First-principles data

We ran r²SCAN+rVV10 on C15H13ClI2N2O3 (space group No. 2) and found that its volume is 11.6 Å³/atom.
We ran HSE06 on AgPuSe2 (space group No. 113) and found that its calculated least direct gap is 1.63 eV.